| crystal | case | theory | remark | result |
|---|---|---|---|---|
| amorphous indium-zinc oxide (2:1 In:Zn) | O atom (neighbours Zn at 1.97 Å (which has 4 O), Zn at 1.98 Å (4 O), In at 2.06 Å (4 O), In at 2.35 Å (6 O)), sample 5, generated by quenching, no defect introduced | HSE06 ΔSCF on r2SCAN geometries | not checked against measurements; a learned potential made the glass | EB(O 1s) − ⟨EB(O 1s, defect-free film)⟩ 0.27 eV |
| amorphous mixed oxide of indium, gallium and zinc in the atomic proportions 3:1:2 | O atom (neighbours Zn at 1.98 Å (which has 4 O), Zn at 2.04 Å (4 O), In at 2.18 Å (5 O), In at 2.26 Å (5 O); 2.41 Å from the defect) at an O vacancy (charge +2; the missing O was bonded to 2 In and 1 Zn; nearest metals Zn at 2.2 Å, In at 2.6 Å, In at 2.6 Å, Zn at 2.9 Å and In at 3.1 Å) | r2SCAN ΔSCF | not checked against measurements; a learned potential made the glass; without the cell's charged background, about 0.2 eV higher per unit of positive charge | EB(O 1s) − ⟨EB(O 1s, defect-free film)⟩ 0.76 eV |
| amorphous gallium-zinc oxide (1:5 Ga:Zn) | O atom (of those within 4 Å) whose 1s level changes most at an O vacancy (charge 0) | LAK ΔSCF on r2SCAN geometries | not checked against measurements; a learned potential made the glass; some sites include a lasting rearrangement of the glass | avg. ΔBE(O 1s) (28 sites, vs. mean O BE of the defect-free film) -0.17 eV; O 1s core-level shift (CLS) from the mean O 1s BE of the defect-free film, minimum across 28 sites -0.84 eV; XPS binding-energy shift of O 1s from the oxygen average in the defect-free film (highest value among 28 sites) 0.59 eV; O 1s XPS BE shift variability between sites (1 SD, n = 28) 0.34 eV; ΔEB(O 1s) averaged over the 8 sites with a first coordination shell of 1 Ga and 2 Zn, measured from the mean O value in the film without defects -0.28 eV; ΔEB(O 1s) averaged over the 6 sites with a first coordination shell of 1 Ga and 3 Zn, measured from the mean O value in the film without defects 0.21 eV |
| Al2SiO5 on GaN(0001) | O atom (bonded to 1 Si at 1.67 Å and 2 Al at 1.76 to 1.79 Å; 3.1 Å from the defect's centre; 2.3 Å into the amorphous Al2SiO5 from the interface at the Ga face (0001) of GaN) at a Ga dangling bond (backed by three N) with added Cl (charge 0; 0.1 Å into the GaN from the interface at the Ga face (0001) of GaN) in a stack | r2SCAN ΔSCF on HSE06 geometries | atoms' shifts narrowly missed their lab check; one small model of the interface; includes a wider rearrangement of the stack | O 1s chemical shift from the average binding energy in the bulk-like region of the amorphous Al2SiO5 in the absence of the defect 0.56 eV |
| a-Si3N4 with 4.3 NH2 sites and 4.3 NH sites per nm² of surface | O atom (in a molecule with no bond to the surface; bonded to H and C; donating an H bond to O) of intact adsorbed hexafluoroacetylacetone (enol), coverage 0.86 × 10¹⁴ cm⁻² | PBEsol ΔSCF on r2SCAN+rVV10 geometries | not checked against measurements; one small patch, and a learned potential made the glass; the surface is metastable, as it has a lower form; at best metastable, as a reacted form is lower; less sure, as electrons probably drifted into a level that the hole pulls down; a charge-transfer final state, so the main line may lie higher | core-electron binding-energy shift of O 1s relative to O bonded to H and C in Hhfac vapour -2.30 eV |
| hydroxyl-covered hexagonal La2O3(0001) bearing 10.0 OH groups per square nanometer | surface O atom (bonded to 2 H and 2 La; donating 2 H bonds to O; 0.3 Å above the adsorbate-free surface's top heavy atom) beside reacted HCl (split into Cl (on La) and H (on O)), coverage 0.83 × 10¹⁴ cm⁻² | HSE06 ΔSCF on r2SCAN+rVV10 geometries | its lab check passed, but had no case like this; one of several forms of this termination; the surface is metastable, as it has a lower form; the substrate's O line converged slowly; other products may be lower; a little less sure, as it converged slowly | O 1s CLS relative to the substrate component 4.16 eV |
| amorphous In-Zn oxide (In:Zn = 1:3) | O atom (neighbours Zn at 1.95 Å (which has 4 O), Zn at 2.01 Å (4 O), Zn at 2.02 Å (4 O), In at 2.28 Å (6 O)), defect-free, quenched sample 5 | HSE06 ΔSCF on r2SCAN geometries | not checked against measurements; a learned potential made the glass | EB(O 1s) − ⟨EB(O 1s, defect-free film)⟩ -0.24 eV |
| nitrided Si(001)/SiO2 stack | O atom (bonded to 2 Si at 1.61 to 1.65 Å with an angle of 148°; 1.9 Å from the defect's centre; 0.3 Å into the amorphous SiO2 from the interface) at a regular Si-Si bond with added H and OH (charge 0; 1.0 Å into the Si from the interface) in a stack | PBEsol ΔSCF on HSE06 geometries | atoms' shifts narrowly missed their lab check; one small model of the interface | ΔBE (O 1s, same atom, with defect minus without) 0.15 eV; O 1s ΔBE, initial-state part (with defect minus without, same atom) -0.02 eV; contribution of final-state screening to the oxygen 1s XPS shift compared with the same atom without the defect 0.17 eV |